DFT results

We ran MEAM (force field) on hexagonal CrNi3 (11-20) (space group P-6m2, hexagonal) (4.9 Å thin film) and found that its surface energy γ is 1.98 J m⁻².